Computed values

Formula  Symmetry  Theory  Bulk modulus [GPa]
trigonal PdCuSn2  P-3m1, No. 164  DFT (PBEsol)  106